When Al2CuRh [P4/mmm, #123] is calculated with PBE, the formation energy from the elements is -0.64 eV atom⁻¹.